Computed values

We ran rMS-RPBEl on CaMgAgY (F4̄3m) (+2.4% uniaxial strain along [110]) and found that its mean atomic volume is 27.5 Å3/atom.
When ScInW₂O₈ (P3̄m1) is calculated with PET-OMat-S (machine-learned potential), the mean atomic volume is 19.0 Å3/atom.